MgO (Fm-3m), Al on Mg's site next to N on O's site, charge +1, spin 1/2, about C2v symmetry, nucleus: Mg with 5 O at 2.10 to 2.11 Å and 1 N at 2.24 Å, 2.24 Å from the atom with the most spin / PBEsol on HSE06 geometries (remark: the isotropic part lacks core polarization) / ²⁵Mg Fermi contact term a_iso: 2.13 MHz / ²⁵Mg axial hyperfine parameter b (A∥ = a + 2b): -0.15 MHz
aluminum arsenide, Te(As)–Si(Al) pair, charge 0, C3v symmetry, local vibrational mode: the 2nd highest of 3, mostly of atoms other than the defect's Si, 2-fold degenerate, in a phonon gap / HSE06 at r²SCAN's lattice (remark: its lab check passed, but had no case like this) / ω_harm (64-site cell, 1 k-point): 306 cm-1
RhCl(PF3)2(ads) → Rh(PF3)2(ads) + Cl(ads) on Rh(211) at an Al precoverage of 5.6 nm⁻², simulation cell of 1.78 nm² in the surface plane / rev-vdW-DF2 (remark: this method missed its lab check on clean surfaces' barriers; an adsorbed state may be short-lived; it may split as it lands) / E_TS − E_IS, with the adsorbed reactant as initial state: 0.01 eV
a-GaZnO (Ga:Zn = 5:1), Ga atom (bonded to 4 O; 2.70 Å from the defect) at an O vacancy holding one H (charge -1; as H on metal; the missing O was bonded to 3 Ga; nearest metals Ga at 1.8 Å, Ga at 1.8 Å, Ga at 1.9 Å, Zn at 3.6 Å and Ga at 3.6 Å) / HSE06 on r²SCAN geometries (remark: such values missed their lab check; a learned potential made the glass; metals trap two of the electrons) / ⁷¹Ga quadrupolar coupling constant C_Q: 20.1 MHz
3C-SiC (F-43m) with Cd on 6.25% of the Si sites (3.0×10²¹ cm⁻³), periodic array of neutral dopants, at the undoped r2SCAN lattice, no spin-orbit coupling / HSE06 on r²SCAN geometries (remark: not checked against measurements; its carriers are neither clearly free nor bound; the valence band edge is ill-defined) / doping-induced valence-band-edge shift ΔE_v for the lowest split component (majority spin): -0.645 eV / spectral wt. (lowest VB-edge sublevel, maj. spin): 33 % / change in energy with doping of the next-to-lowest level split from the top of the valence band, for majority spin: 0.250 eV / majority-spin spectral weight carried by the second-lowest level arising from the splitting of the valence band maximum (VBM): 57 %
4H-silicon carbide, V(C)–P(C) pair, 4H polytype, charge -1, C1 symmetry, atom: the defect's P, with 4 Si as neighbours / r²SCAN (remark: the structure may be metastable in r2SCAN) / on-site force constant along the stiffest axis (all other atoms fixed): 25.2 eV/Å² / second-largest eigenvalue of the single-atom Hessian (all other atoms frozen): 23.2 eV/Å² / on-site IFC (softest axis, other atoms fixed): 18.0 eV/Å²
the reaction Sc(acac)3* + H* → Sc(acac)2* + Hacac* on Sc/Si-terminated ScSi(010) (axes c < a < b), Hacac: acetylacetone (enol), acac: acetylacetonate / RPBE//rev-vdW-DF2 (remark: this method puts whole depositions too far uphill) / reaction energy with each species adsorbed separately: 0.09 eV
TiAl (P4/mmm), L10 structure, in compression along [110], other stresses relaxed / r²SCAN (remark: past the first instability in r2SCAN) / energy increase ΔE over the unstrained state at 26% compressive strain: 1186.1 meV/atom / energy increase ΔE over the unstrained state at 28% compressive strain: 1477.7 meV/atom / energy increase ΔE over the unstrained state at 30% compressive strain: 1837.6 meV/atom
germanium, V(Ge)–C(Ge) pair, at the measured lattice, charge -1, spin 1/2, about Cs symmetry, nucleus: Ge with 4 Ge at 2.44 to 2.46 Å, 5.8 Å from the atom with the most spin, mean of 2 alike / PBEsol on HSE06 geometries (remark: sensitive to the k-mesh) / Voronoi spin population of the atom: 0.015 electrons
monoclinic HfO2 (P21/c), La on Hf's site next to interstitial Cu, net spin 1 μB at charge -1 and 0 μB at charge -2 / DD-r²SCAN (remark: one charge is never the lowest (negative U); such values missed their lab check) / E_em for electron capture at q = -1 (vertical, if radiative): 0.23 eV / vertical photoionization energy for electron emission from charge state -2: 2.27 eV
S vacancy with 2 F atoms added near the interface between amorphous Al2O3 and monolayer MoS2, 1.5 Å inside the MoS2 monolayer, measured from interface 1 / r²SCAN+rVV10 (remark: one site in one model; shallow levels aren't counted; includes a wider rearrangement of the stack; its depth differs with its charge) / equilibrium charge state at E_F = E_VBM of monolayer MoS2: 0.00 e / stable charge state with the Fermi level at the conduction band minimum of monolayer MoS2: -1 e
amorphous SiO2 between W(110) electrodes with 1.8 more O per nm², O atom (bonded to 1 Si at 1.60 Å and 1 La at 2.20 Å with an angle of 137°; bonded to the added La; 4.5 Å into the amorphous SiO2 from the electrode's outer plane) at La on Si's site (3.0 Å into the amorphous SiO2 from the electrode's outer plane) in a stack / LAK ΔSCF on r²SCAN geometries (remark: atoms' shifts narrowly missed their lab check; one small model of the interface; the stack has a lower, rebuilt form; includes a wider rearrangement of the stack; atoms move off their sites) / XPS binding-energy shift of O 1s from the same atom's defect-free value: -2.09 eV
non-crystalline In–Ga–Zn oxide with [In]:[Ga]:[Zn] = 2:3:1, O atom (bonded to 1 In, 1 Ga and 2 Zn; 1.61 Å from the defect) at interstitial H (charge +1; as a hydroxyl; nearest metals Zn at 2.3 Å, Zn at 2.4 Å, Ga at 2.4 Å, Ga at 2.5 Å and In at 3.0 Å) / r²SCAN (remark: such values missed their lab check; a learned potential made the glass) / NQCC C_Q for ¹⁷O: 2.41 MHz / quadrupole asymmetry parameter η: 0.39
Ru(CH3NC(CH3)NCH2)(Me-amd) adsorbed on Al/Ru-terminated RuAl(110), Me-amd: N,N'-dimethylacetamidinate / r²SCAN+rVV10//rev-vdW-DF2 (remark: the same calculation in rev-vdW-DF2 missed its lab check; the slab's lower magnetic state isn't used) / formation energy ΔE_f with respect to solid ruthenium and gaseous CH4, NH3 and H2: 7.68 eV
the aqueous cleavage of the Si-O bond of Si(OH)3-OH by water (helped by H3PO4), 3 further explicit waters, etchant at 1 mol/L, a second alternative to the lowest path found, associative path / LC-ωPBE-D3(BJ)/SMD//B3LYP-D4 (remark: this method missed its lab check) / free energy of activation ΔG_act (25 °C, max. rise from reactants or any prior minimum): 77.4 kJ/mol
gas-phase abstraction Ir(acac)3 + H → Ir(CH3C(O)CHC(CH2)O)(acac)2 + H2, acac: acetylacetonate / transition-state theory with Eckart tunneling on ωB97M-V//ωB97X-D3(BJ) (remark: not checked against measurements) / log10(k_∞/cm³ molecule⁻¹ s⁻¹) at 100 °C: -14.3 / log10(k_∞/cm³ molecule⁻¹ s⁻¹) at 200 °C: -13.5 / log10(k_∞/cm³ molecule⁻¹ s⁻¹) at 300 °C: -12.9 / log10(k_∞/cm³ molecule⁻¹ s⁻¹) at 400 °C: -12.5
reactant complex for gas-phase oxidative addition of CH3CH2I to IrCl(CO)2 to give Ir(C2H5)ClI(CO)2, singlet state / ωB97M-V//ωB97X-D3(BJ) (remark: not checked against measurements) / enthalpy relative to the separated reactants at 298 K: -103.3 kJ/mol
Ti (P63/mmc), K at a substitutional site / r²SCAN / μ(K): 0.01 Bohr magnetons / V_rel: 13.4 Å³ / minimum K-Ti distance: 3.01 Å
amorphous In-Zn oxide (In:Zn = 2:1), Zn atom (neighbours O at 2.11, 2.12, 2.15 and 2.25 Å; H at 1.64 Å; nearest metal Zn at 3.14 Å; 1.64 Å from the defect) at interstitial H (charge -1; as H on metal; nearest metals Zn at 1.6 Å, Zn at 2.4 Å, In at 2.7 Å, In at 3.3 Å and In at 3.4 Å) / HSE06 ΔSCF on r²SCAN geometries (remark: not checked against measurements; a learned potential made the glass; usually not the lowest form at this charge; without the cell's charged background, about 0.2 eV higher per unit of positive charge) / Zn 2p core-level shift (CLS) from the mean Zn binding energy in the pristine film: -0.03 eV
amorphous In-Ga-Zn oxide (In:Ga:Zn = 3:2:1), In atom (bonded to 5 O; 3.94 Å from the defect) at an O vacancy (charge +2; the missing O was bonded to 1 In, 2 Ga and 1 Zn; nearest metals In at 2.3 Å, Ga at 2.3 Å, Ga at 2.4 Å, Zn at 2.9 Å and Ga at 3.0 Å) / r²SCAN (remark: not checked against measurements; a learned potential made the glass; without the cell's charged background, about 0.2 eV higher per unit of positive charge; with the core hole its sign may differ) / In 1s binding energy shift without final-state effects, relative to the In average in the defect-free film: 0.73 eV / initial-state In 1s core-level binding energy shift relative to the same atom in the defect-free structure: -0.10 eV
alpha-alumina, Ni(Al), charge -1, spin 1, about C3 symmetry, nucleus: Ni with 6 O at 1.98 to 2.07 Å, part of the defect and with the most spin / DD-PBE0 on HSE06 geometries (remark: not checked against measurements) / nuclear quadrupole coupling constant e²qQ/h of ⁶¹Ni: -0.44 MHz
α-cristobalite SiO2(101) with 4.9 single silanols per nm², Br atom (bonded to Ta; Br-Ta 2.40 Å) of intact adsorbed TaBr5, coverage 0.61 per nm² / HSE06 ΔSCF on r²SCAN+rVV10 geometries (remark: not checked against measurements) / Br 3d5/2 core-level shift vs. the mean of the 5 Br atoms bonded to Ta in gas-phase TaBr5: -0.68 eV
Si–Si bond oxidation by H2O2 in water (Si(OH)3-Si(SiH3)(GeH3)2 cluster model of SiGe), 3 extra explicit H2O, [etchant] = 1 M, multistep oxidation pathway / LC-ωPBE-D3(BJ)/SMD//B3LYP-D4 (remark: this method missed its lab check) / free energy of activation ΔG_act (25 °C, max. rise from reactants or any prior minimum): 116.8 kJ/mol / decadic logarithm of the Eyring–Polanyi rate per bond in s⁻¹ at 25 °C with etchant at 1 mol dm⁻³: -7.7
bare (010) β-Ga2O3, Cl atom (bonded to Ga of the surface; accepting an H bond from O) of reacted HCl (split into Cl (on Ga) and H (on O)), surface coverage 0.73 nm⁻² / r²SCAN ΔSCF on r²SCAN+rVV10 geometries (remark: its lab check passed, but had no case like this; the surface is metastable, as it has a lower form; other products may be lower) / binding energy E_b of the chlorine 2p3/2 level with respect to the vacuum level of the surface without adsorbates (calibrated to one measured line): 204.61 eV
gaseous Pd(acac)2, name: bis(acetylacetonato)palladium / r²SCAN-D4//ωB97X-D3(BJ) (remark: not checked against measurements; this method's vertical and adiabatic electronic energies are in an impossible order, so at least one is poor) / VIE: 7.33 eV / ionization energy (adiabatic): 7.40 eV
gas-phase ligand exchange Rh(EtCp)(CO)2 + AlCl3 → RhCl(CO)2 + Al(EtCp)Cl2 / transition-state theory with Eckart tunneling on PW6B95-D3(BJ)//ωB97X-D3(BJ) (remark: not checked against measurements; in ωB97M-V at 300 °C it's limited by the products' separation, so only an upper bound) / log10(k_∞/cm³ molecule⁻¹ s⁻¹) at 100 °C: -27.7 / log10(k_∞/cm³ molecule⁻¹ s⁻¹) at 200 °C: -23.6 / log10(k_∞/cm³ molecule⁻¹ s⁻¹) at 300 °C: -20.9 / log10(k_∞/cm³ molecule⁻¹ s⁻¹) at 400 °C: -19.0
amorphous Al2O3 on an amorphous InGaZnO4 substrate, O vacancy with 2 N in place of 2 O beside it (charge +6; 0.1 Å into the amorphous Al2O3 from the interface; nearest its centre are N at 0.4 Å, N at 0.9 Å and Al at 2.3 Å) in a stack / PBEsol on HSE06 geometries (remark: atoms' shifts narrowly missed their lab check; one small model of the interface; includes a wider rearrangement of the stack; an unsure alignment; atoms move off their sites) / initial-state shift in the 1s binding energy of one oxygen atom caused by the defect centered 3.9 Å away: 1.14 eV
gaseous Zr(OMe)4(SMe2), name: (dimethyl sulfide)tetramethoxozirconium / binary-encounter-Bethe (BEB) theory on Hartree-Fock orbitals with an ωB97M-V threshold (remark: not checked against measurements) / total EI cross section (10 eV): 0.217 Å² / total EI cross section (12 eV): 0.869 Å² / total EI cross section (15 eV): 3.34 Å² / total EI cross section (20 eV): 9.33 Å² / total EI cross section (30 eV): 19.0 Å² / total EI cross section (50 eV): 27.7 Å²
a single Au adatom on Ag(110) / r²SCAN+rVV10 / nearest-neighbour distance to Ag at the preferred adsorption site: 2.69 Å / height above the topmost atom of the clean surface at the most stable adsorption site: 1.21 Å / Bader charge at the most stable site: -0.35 e / adatom local spin magnetic moment, magnitude, by Hirshfeld analysis at the energetically most favorable site: 0.00 Bohr magnetons
fully strained Si0.5Ge0.5 on Si(001), Si atom (bonded to 2 Si at 2.36 to 2.37 Å and 1 Ge at 2.56 Å; 2.0 Å from the defect's centre; 0.8 Å into the Si from the interface) at a Ge vacancy (charge 0; 0.7 Å into the Si0.5Ge0.5 from the interface) in a stack / r²SCAN ΔSCF on HSE06 geometries (remark: atoms' shifts narrowly missed their lab check; one small model of the interface; includes a wider rearrangement of the stack; atoms move off their sites; the frozen core made Si's shifts 12% too large in test molecules) / XPS binding-energy shift of Si 2p from the same atom's defect-free value: -0.11 eV
pristine Mo(110) slab, band of the torsion of CH3 bonded to three Mo (mixed with the rock of CH3 bonded to three Mo; one mode per cell) at the reacting site after the step AlMe2(OiPr) → AlMe(OiPr)* + Me*, lateral cell size 1.1 nm² / r²SCAN+rVV10 (remark: such values missed their lab check in r2SCAN+rVV10; the product may have lower forms) / harm. freq.: 455 cm-1 / harmonic frequency with H replaced by D: 324 cm-1
2H-MoSe2 (P63/mmc), interstitial Fe / HSE06 / Fe–Se nearest-neighbour bond length for charge +2: 2.55 Å / Fe–Se nearest-neighbour bond length for charge +1: 2.29 Å / Fe–Se nearest-neighbour bond length for charge 0: 2.30 Å / Fe–Se nearest-neighbour bond length for charge -1: 2.31 Å